formula; theory; remark; result
CH3O adsorbed on Al/Rh-terminated RhAl(110); optB88-vdW//rev-vdW-DF2; the same calculation in rev-vdW-DF2 missed its lab check; ΔE_form with CH4, H2O and H2 gases as the energy reference 0.14 eV
CHCHCHCHCCHCHCH adspecies on the Al termination of CuAl2(001) (theta phase); r2SCAN+rVV10//rev-vdW-DF2; the same calculation in rev-vdW-DF2 missed its lab check; formation energy relative to CH4(g) and H2(g) 9.62 eV
CH2CHCH2 adsorbed on Ir(111); optB88-vdW//rev-vdW-DF2; the same calculation in rev-vdW-DF2 missed its lab check; formation energy relative to CH4(g) and H2(g) 1.64 eV
SiC adsorbed on the (10-12) facet of TaSi2 with Si as the terminating layer; r2SCAN+rVV10//rev-vdW-DF2; the same calculation in rev-vdW-DF2 missed its lab check; ΔE_form with CH4, SiH4 and H2 gases as the energy reference 0.76 eV